DFT results

Si vacancy near the interface of HfO2/SiO2 on Si (110), Si region, 2.8 Å from its upper (110) boundary with SiO2 (interface no. 1), 4 Si in the site's first coordination shell by HISS (remark: one site in one model; shallow levels aren't counted; includes a wider rearrangement of the stack) => stable charge state at the Si VBM 2 e, defect charge state with the Fermi level at the Si conduction band edge 0.00 e
an O vacancy near the interface of Al2O3 on Si(001), 5.3 Å into the amorphous Al2O3 from interface 2, the lower (001) face of Si against Al2O3, at a site bonded to 3 Al by TASK (remark: one site in one model; shallow levels aren't counted; includes a wider rearrangement of the stack; a lower structure may be missing) => stable charge state at the Si VBM 2 e, defect charge state with the Fermi level at the Si conduction band edge 0.00 e
H_i close to the Si(001)–Si2N2O boundary, bonded to 2 Si (charge +1) or 1 Si (charge -1), 5.6 Å into Si from interface 1 by DFT (r2SCAN) (remark: one site in one model; shallow levels aren't counted; its depth differs with its charge) => stable charge state at the Si VBM 1 e, defect charge state with the Fermi level at the Si conduction band edge -1 e
N on O's site near the interface of SiO2 on Si(001), 0.5 Å into the amorphous SiO2 from interface 2, at a site bonded to 2 Si by DFT (r2SCAN) (remark: one site in one model; shallow levels aren't counted) => stable charge state at the Si VBM 0.00 e, defect charge state with the Fermi level at the Si conduction band edge -1 e
V_O–F complex near the Si(001)/HfO2 interface, located 1.1 Å into the amorphous HfO2 film from interface 1, the upper (001) silicon surface by DFT (r2SCAN) (remark: one site in one model; shallow levels aren't counted; includes a wider rearrangement of the stack) => stable charge state at the Si VBM 1 e, defect charge state with the Fermi level at the Si conduction band edge -1 e
O vacancy near the interface of Hf0.5Zr0.5O2/SiO2 on the (001) surface of Si, 4.6 Å into the amorphous Hf0.5Zr0.5O2 from interface 2, the first interface of SiO2 with Hf0.5Zr0.5O2, at a site bonded to 2 Hf + 1 Zr by TASK (remark: one site in one model; shallow levels aren't counted; a nearby site is lower; a lower state of another sort isn't counted; a lower structure may be missing) => stable charge state at the Si VBM 2 e, defect charge state with the Fermi level at the Si conduction band edge 0.00 e